Compound  Case  Functional  Remark  Result
substitutional Co on Si sites at the (101) twin boundary of MnP-type NiSi  areal solute density 1/1.01 nm⁻²  r2SCAN  not checked against measurements; the fracture surfaces are metastable  change in ideal work of separation per segregant atom, Rice-Wang thermodynamic model, segregant at its most favourable site on either fracture surface (negative if embrittling) -0.63 eV; areal change in separation energy caused by the solute, for the most favorable site on either fracture surface -0.10 J m⁻²; E_seg^FS (substitutional in bulk NiSi → lowest-energy site on either fracture surface, negative = bound) -0.70 eV
H-passivated 2×1 Si(100) surface with each dimer atom capped by a single H  one impact of a neutral 15 eV Ar atom, θi = 0°, b = 1.92 Å from Si at −1.2 Å and 0.14 Å from Si at −2.5 Å relative to the top, T_slab = 0 K  r²SCAN molecular dynamics  one trajectory, not a mean  largest depth attained by Ar along the inward normal from the uppermost host atom (negative above it) 1.20 Å; projectile–H d_min over the whole run 2.77 Å; projectile–Si d_min over the whole run 1.84 Å; maximum recoil energy Er,max of Si slab atoms 3.08 eV; maximum recoil energy Er,max of H slab atoms 0.14 eV
amorphous In-Ga oxide (In:Ga = 1:2)  Ga atom (bonded to 4 O; to 5 O without the defect; 2.52 Å from the defect) at an O vacancy (charge +2; the missing O was bonded to 1 In and 2 Ga; nearest metals Ga at 2.4 Å, In at 2.5 Å, Ga at 2.5 Å, In at 3.1 Å and Ga at 3.6 Å)  LAK on r²SCAN geometries  such values missed their lab check; a learned potential made the glass; includes a lasting rearrangement of the glass; the sign means little, as η is near 1  quadrupole interaction constant C_Q of the ⁷¹Ga nucleus 13.9 MHz
hydroxylated (001) face of anatase-phase TiO₂ bearing 4.7 terminal OH groups per square nanometer  O atom (in C6H18N3O3Ti; bonded to H and O; donating an H bond to O) of the adsorbed product of the step O-Ti(NMe2)3* + O3 → O-Ti(NMe2)2(NMeCH2-OOOH)* (earlier: Ti(NMe2)4 binds at O-H and loses NMe2 as HNMe2), 0.78 nm⁻² coverage  r²SCAN on r²SCAN+rVV10 geometries  the real surface's full reconstruction is left out; the product may have lower forms  ground-state Bader charge of O -0.62 e
amorphous In-Ga oxide (In:Ga = 2:1)  O atom (bonded to 1 In and 3 Ga; 2.87 Å from the defect) at an O vacancy (charge 0; the missing O was bonded to 1 In and 2 Ga; nearest metals Ga at 1.7 Å, Ga at 2.0 Å, In at 2.4 Å, In at 2.9 Å and Ga at 3.7 Å)  LAK on r²SCAN geometries  such values missed their lab check; a learned potential made the glass; it may ionize in a larger cell  nuclear quadrupole coupling constant C_Q of ¹⁷O 2.11 MHz
gas-phase dissociation RuH(hfac)(CO)2 → RuH(CO)2 + hfac  hfac: hexafluoroacetylacetonato  PBE0-D3(BJ)//ωB97X-D3(BJ)  not checked against measurements  0 K bond dissociation energy 4.72 eV
Ti(CH3)Cp adsorbed on Si/Ti-terminated C54-TiSi2(131) (axes a < b < c)  -  rev-vdW-DF2  this method missed its lab check  formation energy w.r.t. Ti(s) + CH₄(g) + H₂(g) 2.91 eV
amorphous SiO₂ with one OH group per six Si atoms (Si₃₆O₇₅H₆ model)  reaction Si-OH + CH3OH → Si-OCH3 + H2O of one molecule with one Si-OH bond, at one 1.62 Å bond picked for a low product, with the attacked Si bonded to 4 O, and the leaving O to 1 H and 1 Si at an angle of 115° to the bond, in the product  r²SCAN+rVV10  the glass is a bond-switching model  Bader effective charge of the Si being attacked 3.26 e; net Bader charge on the reacting molecule's O -1.39 e
Ruddlesden-Popper Sr₄Ti₃O₁₀ with 2 La_Sr + 2 Na_Sr in a supercell of 2 formula units  lowest arrangement found, stress-free, space group Pc, the ideal Ruddlesden-Popper cell's axes a ≤ b  PBEsol  the same calculation in PBEsol on the r2SCAN+rVV10 structure missed its lab check; the Ruddlesden-Popper cell can't hold tilts that may lower it; its symmetry isn't settled  optical relative permittivity parallel to a 5.56; bb component of the electronic dielectric tensor 5.56; electronic (ion-clamped) permittivity along c 5.01
α-cristobalite SiO₂(101) slab bearing 4.9 single silanols (≡Si-OH) per square nanometer of surface  band of the O-H stretch of hydrogen-bonded OH bonded to Al and Si (one mode per cell) at the reacting site after the step O-SiMe3* + AlMe3 → O-AlMe2* + SiMe4 (earlier: SiMe3(NMe2) binds at O-H and loses NMe2 as HNMe2), simulation cell of 1.6 nm²  rev-vdW-DF2  not checked against measurements; the product may have lower forms  infrared intensity I⊥ (per cell, field perpendicular to the surface plane) 0.2 km/mol
N on O's site in amorphous Ga-Zn oxide (Ga:Zn = 1:1)  mean over 7 sites with 2 Ga + 1 Zn around the replaced O  HSE06  a learned potential made the glass; not checked against measurements, and a related check on crystals missed; the RPA puts such levels lower in energy  transition level ε(-/+) measured down from the CBM 1.45 eV
unsupported (100) nanosheet comprising 6 cationic layers of orthorhombic Pca21-Hf₀.₅Zr₀.₅O₂  polarization on c, alternating Hf and Zr layers, (1×2) cell, bare surfaces, 1 Zn-for-Hf substitution and 1 O vacancy per 51 Å² cell, dopants in the middle layers  r²SCAN+rVV10  not checked against measurements; the doped film is only metastable; includes a rearrangement of a face; its sign can depend on which middle layer the dopants took  change in vacuum level difference upon doping (initially higher-E_vac face minus initially lower-E_vac face) 0.07 eV